Simulation summary

Q: What does rev-vdW-DF2 give for CH₃C(C)CHC(CH₂)CH₂ on Ru(10-15)?
A: The closest C(ads)–Ru(surf) contact is 2.02 angstrom, the closest H(ads)–Ru(surf) contact is 2.00 angstrom, the longest carbon-carbon bond length in the adsorbate is 1.51 angstrom and the r(C–H) within the adsorbate is 1.15 angstrom.